{"formula": "CH3CHCHC(ads) on Ru(10-15)", "xc": "rev-vdW-DF2", "remark": "this method missed its lab check", "formation energy (reference species: CH4(g), H2(g)) [eV]": 2.21}
{"formula": "adsorbate-free Rh(111)", "case": "surface Rh atom (bonded to 9 Rh, and to Cl of the adsorbate; 0.1 Å above the adsorbate-free surface's top heavy atom) beside intact adsorbed ZrCl4, coverage 1.01 per nm²", "xc": "RPBE ΔSCF on r2SCAN+rVV10 geometries", "remark": "its lab check passed, but had no case like this", "Rh 3d5/2 core-level binding energy relative to EF (calibrated against one experimental peak) [eV]": 306.92, "Rh 3d5/2 core-level shift with respect to the substrate line [eV]": -0.30}
{"formula": "surface decomposition of SiH3CH3* to SiH2CH3* + H* on the Si termination of TiSi2(111) in the C54 phase", "xc": "harmonic transition-state theory on optB88-vdW//rev-vdW-DF2", "remark": "the same calculation in rev-vdW-DF2 missed its lab check on barriers; only an estimate, as no saddle converged", "log10(k1/s⁻¹), forward step, T = 200 °C": 11.2, "log10(k1/s⁻¹), forward step, T = 300 °C": 11.3, "log10(k1/s⁻¹), forward step, T = 400 °C": 11.4, "300 °C reverse rate constant per site at unit coverages, log10(k/s⁻¹)": 9.1, "log10 of the reactive sticking coefficient at 300 °C": -1.0}
{"formula": "the gas-phase abstraction ScCl3 + CH3 → ScCl2 + CH3Cl", "xc": "PW6B95-D3(BJ)//ωB97X-D3(BJ)", "remark": "the same calculation in ωB97M-V missed its lab check on transition metals' reaction enthalpies", "ΔHr(T = 298 K) [kJ/mol]": 141.5}
{"formula": "Cu2O(100) with 5.6 bridging OH/nm² (model of native copper oxide)", "case": "reaction Ru(tmm)(CO)3 → Ru(tmm)(CO)2* + CO (Ru(tmm)(CO)3 = tricarbonyl(trimethylenemethane)ruthenium) at a full inhibitor layer of bis(dimethylamino)dimethylsilane (bound by SiMe2(NMe2)2 + H* → SiC4H12N* + C2H7N; 1.4 per nm²), less one molecule per cell,, 1.43 nm² cell", "xc": "HSE06-D3(BJ)//r2SCAN+rVV10", "remark": "not checked against measurements", "reaction energy from the separated reactants to the adsorbed products [eV]": 0.14, "energy of the separated products relative to the separated reactants [eV]": 0.32}
{"formula": "threefold-coordinated Si atom with one dangling bond and three O neighbours, near the interface between SiO2 and Si0.5Ge0.5(001) strained to the Si lattice", "case": "3.6 Å into the amorphous SiO2 from interface 2, total charge +1, reaction: Si-H + H on an anion → bare Si + H2", "xc": "HSE06 + transition-state theory with a kT/h prefactor", "remark": "one path at one site in one model; this method missed its lab check", "log10 of the ZPE-corrected forward rate constant in s⁻¹ at 125 °C": 4.9, "log10 of the ZPE-corrected forward rate constant in s⁻¹ at 400 °C": 8.4, "log10(k_rev/s⁻¹) with zero-point energy correction at 125 °C": 8.5, "log10(k_rev/s⁻¹) with zero-point energy correction at 400 °C": 10.5}
{"formula": "CO on θ-TaN(0001), clean Ta-terminated slab", "case": "coverage 1.12 per nm², intact", "xc": "vdW-DF2", "remark": "the surface is metastable, as it has a lower form", "shortest bond length between an C atom of the adsorbate and an Ta atom of the surface [angstrom]": 2.03}
{"formula": "monoclinic ZrO2", "sg": "P21/c", "case": "C on O's site next to interstitial H, in its lowest form at each charge", "xc": "HSE06", "remark": "not checked against measurements", "ε(+3/+1) − E_VBM at ΔV/V = -1.5% (hydrostatic) [eV]": 2.664, "ε(+3/+1) − E_VBM at ΔV/V = +1.5% (hydrostatic) [eV]": 2.809, "defect level E(+3/+1) − Ev, (001) biaxial strain of -2% [eV]": 2.943, "defect level E(+3/+1) − Ev, (001) biaxial strain of +2% [eV]": 2.662, "defect level E(+3/+1) − Ev, uniaxially stressed along [100] to -1% strain [eV]": 2.709, "defect level E(+3/+1) − Ev, uniaxially stressed along [100] to +1% strain [eV]": 2.767}
{"formula": "Si vacancy close to the SiO2/strained Si0.75Ge0.25(110) interface (in-plane lattice constant of Si)", "case": "4.5 Å into the Si0.75Ge0.25 from interface 2, at a site bonded to 1 Ge + 3 Si", "xc": "r2SCAN", "remark": "one site in one model; a nearby site is lower; a lower state of another sort isn't counted; the same calculation in HSE06 missed its lab check", "U_eff = E(q+1) + E(q−1) − 2E(q) at q = -2 [eV]": 0.41}
{"formula": "dried a-SiO2 with strained, exposed Si atoms and 1.4 free OH groups per nm²", "case": "Hf atom (bonded to 4 Br, and to O of the surface) of intact adsorbed HfBr4, coverage 0.69 per nm²", "xc": "HSE06 ΔSCF on r2SCAN+rVV10 geometries", "remark": "not checked against measurements; one small patch, and a learned potential made the glass; the surface is metastable, as it has a lower form; at best metastable, as a reacted form is lower; less sure for a transition metal in a compound", "Hf 4f7/2 XPS peak shift in binding energy, referenced to Hf with 4 bonded Br neighbours in HfBr4 vapour [eV]": -0.66}
{"formula": "Si", "case": "pair made of an In substitutional and Fe in an interstitial position (In_Si–Fe_i), charge +1, spin 2, about Cs symmetry, nucleus: In with 4 Si at 2.50 to 2.65 Å and 1 Fe at 2.77 Å, part of the defect, 2.77 Å from the atom with the most spin", "xc": "DD-PBE0 on HSE06 geometries", "atomic spin population (Voronoi partitioning) [electrons]": 0.090}
{"formula": "orthorhombic NiSi", "sg": "Pnma", "case": "F in an interstitial position (F_i), under 1 bar each of HF and H2, if no compound forms", "xc": "r2SCAN+rVV10 on rescaled r2SCAN geometries", "remark": "not checked against measurements", "log₁₀ solubility of F (F/host atomic ratio) at 100 °C": -49.1, "log₁₀ solubility of F (F/host atomic ratio) at 400 °C": -29.2, "log₁₀ solubility of F (F/host atomic ratio) at 800 °C": -19.8}
{"formula": "monoclinic HfO2", "case": "pair made of C replacing O and Mg replacing Hf (CO–MgHf), charge +2, on the O site with 3 Hf at 2.04 to 2.14 Å", "xc": "r2SCAN", "Bader atomic charge at a single O site (distance to defect centre: 1.5 Å) [e]": -1.31, "Bader atomic charge at a single O site (distance to defect centre: 1.7 Å) [e]": -1.30, "Bader atomic charge at a single O site (distance to defect centre: 2.3 Å) [e]": -1.40, "Bader atomic charge at a single O site (distance to defect centre: 2.7 Å) [e]": -1.40, "Bader atomic charge at a single Hf site (distance to defect centre: 2.9 Å) [e]": 2.62, "Bader atomic charge at a single O site (distance to defect centre: 3.0 Å) [e]": -1.38}
{"formula": "one Hf atom on free-standing graphene with a divacancy whose 4 rim atoms are replaced by O", "xc": "HSE06+rVV10 on r2SCAN+rVV10 geometries", "remark": "the same calculation in r2SCAN+rVV10 missed its lab check", "energy of the transition state for crossing the sheet, with the free atom as zero [eV]": -4.24, "ΔETS for passing through the sheet (ref. adatom on pristine sheet) [eV]": -2.61}
{"formula": "freestanding (101)-oriented tetragonal Hf0.5Zr0.5O2 (P42/nmc) thin film with a thickness of 6 cation layers", "case": "indexed on a 3.6 × 3.6 × 5.2 Å cell, Hf and Zr in alternate planes, bare, doped with 1 Sr for Hf and 1 O vacancy per 45 Å² cell, dopants in the second cation layer", "xc": "r2SCAN+rVV10", "remark": "this method missed its lab check; the doped film is only metastable; the doped film is only metastable with the dopants in the middle", "segregation energy from the film's middle (negative if favorable) [eV per Sr]": -2.199}
{"formula": "Ti2N", "sg": "P42/mnm", "case": "O migration by the interstitial mechanism, in the fastest direction, along [001], under 1 bar each of H2O and H2, as if the solution stayed dilute and no compound formed", "xc": "r2SCAN+rVV10 + harmonic transition-state theory on rescaled r2SCAN geometries and vibrations", "remark": "not checked against measurements; one saddle of the network is mostly a move of host atoms, with an assumed prefactor; beyond the dilute limit, so only a formal value", "common logarithm of the permeability coefficient in atoms per metre per second at 100 °C": 42.0, "common logarithm of the permeability coefficient in atoms per metre per second at 400 °C": 32.2, "common logarithm of the permeability coefficient in atoms per metre per second at 800 °C": 27.8}